| Crystal | Space group | Case | observed | Functional | Remark | Result |
|---|---|---|---|---|---|---|
| In4Se3S | P63mc, No. 186 | - | - | AMSET without the carriers' screening of phonons (r2SCAN's bands fitted to HSE06's, with spin-orbit coupling) | - | electron mobility at 300 K (AMSET) 468 cm2/V·s; AMSET-calculated power factor (PF) at 300 K, maximised over electron concentration 3.7 μW/(cm K²); S (AMSET, n_e = 10¹⁹ cm⁻³, T = 300 K) -98 μV K⁻¹; maximum n-type thermoelectric figure of merit at 300 K for an assumed κ_L 0.10; second-best-axis μ_n at 300 K computed with AMSET 422 cm2/V·s; inverse electron lifetime due to polar phonons in the impurity-free crystal at 300 K 23.4 per ps |
| Bi3RhMn | Cmmm, No. 65 | - | - | PBEsol | - | phonon-limited current spin polarization P, maximized over direction 0.00 %; abs(mean current spin polarization), e–ph scattering only 0.00 %; ρ_ph(300 K) along the most conductive axis 71.58 micro-ohm cm |
| half-Heusler InLiSi | - | - | - | r2SCAN | - | net magnetization 0.00 Bohr magnetons per atom |
| Be2CdTe3 | Cc, No. 9 | - | - | HSE06 | - | calculated band gap 2.74 eV |
| Mo2TiC2 | R-3m, No. 166 | - | - | r2SCAN | - | ρ 7.65 g/cm³; E_compound − E_competing phases 45 meV per atom; cohesive energy (E_coh) 6.70 eV atom⁻¹; density of states at the Fermi level 0.57 per eV per atom |
| KCaCrO4F | C2/c | - | - | r2SCAN | - | E_compound − E_competing phases 33 meV per atom |
| ScMg2KSe2S2(01-14) surface | P-3m1, No. 164 | - | - | r2SCAN | - | specific surface energy 0.54 J m⁻² |
| Bi2SnMg4Ca | R-3m, No. 166 | pair: Bi Sn | - | PET-MAD scaled to r2SCAN, in a cluster expansion on structures that the potential relaxed and DFT didn't | or higher | complete disordering temperature (MLIP-based cluster expansion, scaled to DFT) 4000 K; fractional antisite occupancy at 1000 K from a cluster expansion fitted to a machine-learning interatomic potential and scaled to DFT 3.0 % |
| CaCuVO4(OH) | P212121 | - | - | r2SCAN | - | volume 11.1 Å³/atom |
| Al3GaAs4 | P3m1, No. 156 | - | - | r2SCAN+rVV10 | - | ρ 4.12 g/cm³; E_compound − E_competing phases 5 meV per atom; cohesive energy (E_coh) 3.87 eV atom⁻¹ |
| osmium disilicide (OsSi2) | C2/m, No. 12 | - | OsSi2 (Cmce): formation enthalpy -114.7 kJ/mol | PBEsol | - | formation enthalpy -0.48 eV atom⁻¹ |
| GaBe2LiSe4 | I-4, No. 82 | - | - | r2SCAN+rVV10 | - | volume 19.5 Å³/atom |
| ThBeN2 | R-3m, No. 166 | - | ThBeN2 (hexagonal): density 9.464 g/cm³ (X-ray density) | r2SCAN+rVV10 | - | ρ 6.83 g/cm³; E_compound − E_competing phases 122 meV per atom; cohesive energy (E_coh) 6.44 eV atom⁻¹ |
| NbO2I | Ama2, No. 40 | - | - | r2SCAN+rVV10 | - | calculated minimum direct energy gap 1.36 eV |
| LuSbTe3 | R-3m, No. 166 | temperature: 300 | - | derived from AMSET without the carriers' screening of phonons (r2SCAN's bands fitted to HSE06's, with spin-orbit coupling), and from the phonons' Boltzmann equation (r2SCAN+rVV10) | - | maximum p-type thermoelectric figure of merit at 600 K (κ_L scaled from 300 K) 0.46 |
| Zr13Mg4O30 | P-1, No. 2 | temperature: 300 | - | Boltzmann equation in the hybrid HSE06 | - | average lattice thermal conductivity at 300 K from the Boltzmann transport equation (HSE06) 1.72 W/(m K); lowest principal lattice thermal conductivity (LTC) at 300 K from an HSE06 phonon BTE calculation 1.44 W/(m K); κ_L anisotropy (max/min) at 300 K from the HSE06 phonon BTE 1.39; average phonon linewidth as a percentage of frequency at 300 K from a BTE calculation at the HSE06 level 5.77 %; coherence fraction κ_C/κ_L at 300 K (HSE06, BTE) 59.52 % |